Computed values

Li2PdAu [P4/mmm] was studied in DFT (PBEsol), where its electrical resistivity of a square nanowire 8 nm wide at 300 K (with SOC) equals 15.7 μΩ cm. Within DFT (PBEsol), LiIr [#187] is found to have an electrical resistivity of a square nanowire 8 nm wide at 300 K (with SOC) of 15.5 μΩ cm.